First-principles data

LDA gives BiCa₂O₆Ta in I4/m, No. 87 (cell parameters taken from Pb₂BiTaO₆) a me* of 0.64 m₀.

PBEsol gives NbO₁₀Ta₃ in Amm2, No. 38 (-1.2% biaxial strain parallel to (001)) a me* of 0.95 m₀.

PBEsol gives BaCaO₆Ti₂ in P4/mmm, No. 123 a me* of 0.55 m₀.

vdW-DF-cx gives Al₃O₆Y in C2/m, No. 12 a me* of 0.40 m₀.